DFT results

At the hybrid DFT (HSE06) level, Cu5Ge [R32] shows a computed band gap of 0.00 eV. At the DFT (r2SCAN) level, RuCoAl2 [P4/mmm] shows a computed band gap of 0.00 eV. At the DFT-LDA level, Ni2Mo3Nb3 [#99] shows a computed band gap of 0.00 eV. According to hybrid DFT (HSE06), AlGa4In3As8 [#6] has a computed band gap of 0.70 eV.